Simulation summary

TiN(111)/o-Hf$_{0.5}$Zr$_{0.5}$O$_{2}$/TiN(111) heterostructure with extra O at an areal density of 5.6 nm⁻², N atom (bonded to 3 Ti at 2.07 to 2.24 Å and 2 Hf at 2.09 to 2.23 Å; 0.0 Å from the defect's centre; 1.5 Å outside the electrode's outer plane that the polarization points towards) at an O vacancy (1.5 Å outside the electrode's outer plane that the polarization points towards) in a stack by PBEsol ΔSCF on r2SCAN geometries (remark: atoms' shifts narrowly missed their lab check; one small model of the interface; the oxide has a head-to-head domain wall; includes a wider rearrangement of the stack; atoms move off their sites) -> N 1s binding energy shift with respect to the same atom without the defect -0.40 eV, N 1s chemical shift due to initial-state effects, relative to the same atom in the defect-free system -0.50 eV, final-state relaxation contribution to the N 1s BE shift vs. the same atom with no defect 0.10 eV
GaN with SiO$_{2}$ films on its polar faces, N atom (bonded to 4 Ga at 1.86 to 1.99 Å; 3.1 Å from the defect's centre; 1.4 Å into the GaN from the interface at the Ga face (0001) of GaN) at an N vacancy (charge +3; 3.9 Å into the GaN from the interface at the Ga face (0001) of GaN) in a stack by r2SCAN ΔSCF on HSE06 geometries (remark: atoms' shifts narrowly missed their lab check; one small model of the interface; an unsure alignment) -> N 1s binding energy shift with respect to the same atom without the defect 1.45 eV
Al2SiO5 on GaN(0001), N atom (bonded to 3 Ga at 1.94 to 1.95 Å and 1 Ge at 2.02 Å; bonded to the added Ge; 1.6 Å into the GaN from the interface at the Ga face (0001) of GaN) at a Ga dangling bond (backed by three N) with Ge in place of the Ga (charge 0; 0.6 Å into the GaN from the interface at the Ga face (0001) of GaN) in a stack by HSE06 ΔSCF (remark: atoms' shifts narrowly missed their lab check; one small model of the interface) -> N 1s binding energy minus its average over interior sites of the GaN without the defect -0.10 eV
SiO$_{2}$ on the Si$_{3}$N$_{4}$ substrate in model 2, N atom (bonded to 3 Si at 1.73 to 1.77 Å; 3.2 Å from the defect's centre; 5.2 Å into the amorphous Si3N4 from the other interface) at a Si dangling bond (backed by three N) (charge -1; 5.4 Å into the amorphous Si3N4 from the interface) in a stack by PBEsol ΔSCF on HSE06 geometries (remark: atoms' shifts narrowly missed their lab check; one small model of the interface; the defect has rebonded away from its first site) -> nitrogen 1s binding energy minus its average over the interior of the amorphous Si$_{3}$N$_{4}$ lacking the defect 0.17 eV, initial-state contribution to the N 1s core-level shift relative to the mean line position inside defect-free amorphous Si$_{3}$N$_{4}$ 0.24 eV, core-hole screening part of the nitrogen 1s XPS peak shift from the mean position inside the defect-free amorphous Si$_{3}$N$_{4}$ layer -0.07 eV
amorphous HfO$_{2}$ bearing 6.7 OH groups per square nanometer, N atom (bonded to 2 C and Mo; accepting an H bond from O) of intact adsorbed Mo(NMe2)4, coverage 0.84 per nm² by PBEsol ΔSCF on r2SCAN+rVV10 geometries (remark: not checked against measurements; one small patch, and a learned potential made the glass; a lower magnetic state wasn't used; at best metastable, as a reacted form is lower) -> ΔBE(N 1s) relative to N bonded to 2 C and Mo in vapor-phase Mo(NMe2)4 -0.88 eV
wurtzite AlN (space group P63mc), Y on Al's site next to interstitial N, charge -3, atom: N with 5 Al at 2.00 to 2.02 Å, 1 Y at 2.13 Å and 3 N at 2.28 to 2.39 Å, part of the defect by HSE06 ΔSCF on r2SCAN geometries (remark: such values missed their lab check) -> N 1s core-level shift (CLS) referenced to the ideal bulk crystal -3.52 eV
coherently strained Al$_{0.25}$Ga$_{0.75}$N on GaN(0001), N atom (bonded to 4 Ga at 1.94 to 1.96 Å; 3.2 Å from the defect's centre; 4.2 Å into the GaN from the interface at the Ga face (0001) of GaN) at an N vacancy (charge 0; spin moment 1 μB; 4.2 Å into the GaN from the interface at the Ga face (0001) of GaN) in a stack by PBEsol ΔSCF on HSE06 geometries (remark: atoms' shifts narrowly missed their lab check; one small model of the interface; the alloy is an ordered stand-in; the mean of any spin-split line) -> N 1s binding energy minus its average over interior sites of the GaN without the defect -0.11 eV
amorphous InGaZnO4 with 6.9 OH per nm², N atom (in C4H12HfN2; bonded to 2 C and Hf, and to Ga of the surface) of the adsorbed product of the step O-H* + O-Hf(NMe2)3* → (O)2Hf(NMe2)2* + HNMe2 (earlier: Hf(NMe2)4 binds at O-H and loses NMe2 as HNMe2), coverage 0.86 per nm² by r2SCAN ΔSCF on r2SCAN+rVV10 geometries (remark: not checked against measurements; one small patch, and a learned potential made the glass; the surface is metastable, as it has a lower form; the product may have lower forms) -> N 1s binding energy shift relative to N bonded to 2 C and one Hf in gas-phase TDMAH 0.20 eV, initial-state (IS) shift of the N 1s core-electron binding energy from that of N attached to 2 C and Hf in gaseous Hf[N(CH₃)₂]₄ 1.18 eV, screening component of ΔE$_{B}$(N 1s) vs. N bound to 2 C and Hf in TDMAH vapor -0.98 eV
Ru(0001) with 1 ML of H in fcc sites, N atom (bonded to H, C and Si; one of 2 alike) of intact adsorbed SiH2(NHtBu)2, coverage 0.63 per nm² by PBEsol ΔSCF on r2SCAN+rVV10 geometries (remark: not checked against measurements; at best metastable, as a reacted form is lower) -> core-level N 1s binding-energy shift (relative to N bonded to H, C and Si in gaseous SiH2(NHtBu)2, after adding the adsorbate-free surface's work function) -0.71 eV
GaN with Si$_{3}$N$_{4}$ films on its polar faces, N atom (bonded to 2 Si at 1.73 to 1.76 Å and 1 Ga at 1.98 Å; 0.0 Å from the defect's centre; 1.3 Å into the amorphous Si3N4 from the interface at the Ga face (0001) of GaN) at an N dangling bond (backed by two Si and one Ga) (charge +1; 1.3 Å into the amorphous Si3N4 from the interface at the Ga face (0001) of GaN) in a stack by r2SCAN ΔSCF on HSE06 geometries (remark: atoms' shifts narrowly missed their lab check; one small model of the interface; includes a wider rearrangement of the stack; includes this model's interface dipole) -> N 1s binding energy minus its average over interior sites of the GaN without the defect 0.38 eV
h-BN (space group P63/mmc), Si on B's site next to a vacancy of N, at the measured lattice, charge +2, atom: N with 2 B at 1.43 to 1.46 Å and 1 Si at 1.70 Å, 1.7 Å from the defect by r2SCAN ΔSCF (remark: such values missed their lab check) -> N 1s core-level shift (CLS) referenced to the ideal bulk crystal 1.65 eV, initial-state component of the nitrogen 1s XPS chemical shift, referenced to the defect-free host 1.83 eV, core-hole screening component of the nitrogen 1s XPS chemical shift vs. the defect-free crystal -0.18 eV
clean Cu(100), N atom (in NH2; bonded to 2 H, and to 2 Cu of the surface; one of 2 alike) of the adsorbed product of the step N2H4 → NH2* + NH2* (N2H4 dissociates at its N-N bond), coverage 0.99 per nm² by RPBE ΔSCF on r2SCAN+rVV10 geometries (remark: not checked against measurements; the product may have lower forms) -> E$_{B}$(N 1s) + Φ(adsorbate-free surface) − E$_{B}$(N 1s, N bonded to 2 H and N in N$_{2}$H$_{4}$ gas) -3.89 eV